Calculated properties

We ran ωB97M(2)//PBE0-D3(BJ) on the gas-phase reaction SiH3(NC4H8) → SiH2 + pyrrolidine (NC4H8: pyrrolidino) (remark: not checked against measurements) and found that its ΔH(298 K) of reaction is 279.7 kJ mol⁻¹.

When the gas-phase oxidative addition IrCp(CO) + H2 → IrH2Cp(CO) is calculated with r2SCAN-D4//ωB97X-D3(BJ) (remark: the same calculation in ωB97M-V missed its lab check on transition metals' reaction enthalpies; strong spin-orbit coupling is left out), the molar reaction enthalpy Δ_rH at T = 298 K is -240.6 kJ mol⁻¹.

We ran r2SCAN-D4//ωB97X-D3(BJ) on the gas-phase reaction HfI4 + cyclo[OSiH2OSiH2OSiH2] → Hf(OSiH2OSiH2OSiH2I)I3 (second reactant: a molecular model of a siloxane ring of three Si; surface modeled: silica) (remark: not checked against measurements; the new group bends back onto the metal, which a surface may not allow; the bond is only partly broken in the product) and found that its molar reaction enthalpy Δ_rH at T = 298 K is -12.8 kJ mol⁻¹.

We ran ωB97M-V//PBE0-D3(BJ) on the gas-phase reaction AlBr2Cl → AlBr2 + Cl (remark: not checked against measurements) and found that its enthalpy change for the reaction at 298 K is 480.8 kJ mol⁻¹.